Calculated properties

Crystal	Symmetry	Method	Magnetic moment [Bohr magnetons per atom]
Hf2ZrMoSe8	C2/m, monoclinic	rev-vdW-DF2	0.05